crystal & symmetry & system & theory & remark & result \\
\hline
CuFr$_{2}$F$_{5}$ & P4/mmm & neutral Fr vacancy defect, calculated in a cell of 32 atoms & GGA-PBEsol & - & density of states within about 0.4 eV of the Fermi energy 0.343 states/eV per atom; spin polarization near the Fermi level 45.43 %; total magnetization of the cell 2.472 Bohr magnetons; maximum site-projected spin moment 0.354 Bohr magnetons \\
MgAs$_{4}$ & P2$_{1}$/c & - & r2SCANh & - & calculated band gap 0.8 eV \\
Ti$_{2}$Mg$_{2}$SrO$_{7}$ & Imm2 & neutral native Sr interstitial, relative to the pure elements, supercell of 24 atoms & SOGGA & doubtful: it includes the strain energy of another functional's geometry & E$_{f}$ 3.5 eV \\
PtVB(001) slab & Cmcm & thickness t = 5.8 Å & r²SCAN & - & density of states within about 0.2 eV of the Fermi energy 0.721 states/eV per atom \\
Al$_{2}$Ga$_{2}$PSbAs$_{2}$ & Pm & - & r²SCAN & - & bulk modulus 72 GPa \\
CoPS(100) slab & Pca2$_{1}$ & thickness t = 5.3 Å & GGA-PBEsol & - & specific surface energy 1.4 J m-2 \\
Zn$_{2}$HgSSe$_{2}$ & I-4m2 & - & N12-SX & - & calculated band gap 1.4 eV \\
Mg4Ag3Ge & R-3m & neutral Ag vacancy (14-fold site), 32-atom cell & HISS & - & density of states within about 0.4 eV of the Fermi energy 0.234 states/eV per atom \\
AlAuTi(110) slab & F-43m & thickness t = 8.5 Å & PET-OMAD-S (machine-learned potential) & - & specific surface energy 1.9 J m-2 \\
KAg₂PSe₄ & I4̄2m & (100) surface plane, d_slab = 3.4 Å & r2SCAN+rVV10 & - & specific surface energy 0.3 J m-2 \\
V$_{5}$S$_{8}$ & C2/m & Br-on-S substitution (site 2 of 3), site fraction 1/16 & r2SCAN+D3(BJ)-ATM & - & substitution energy 0.0 eV \\
Cd$_{4}$Mg$_{2}$Se$_{5}$Te & Cm & - & r²SCAN & - & V/N 29 Å³ per atom \\